First-principles data

| crystal | space group | case | method | remark | modal kinetic energy fraction (one P at 2.25 Å from the defect P) | modal kinetic energy fraction (one P at 2.23 Å from the defect P) | angle of the motion from a ⟨110⟩ direction for the defect's P with the shorter distance to its nearest P [deg] |
|---|---|---|---|---|---|---|---|
| cubic indium phosphide | #216 | P_In-P_In complex, charge +2, Cs symmetry, local vibrational mode: the 4th highest of 12 found about its light atoms, shared by the defect's P and P | r2SCAN meta-GGA | the defect has a further local mode, which wasn't calculated; further local modes may be missing; may depend on the cell's size and k-points | 0.03 | 0.03 | 2 |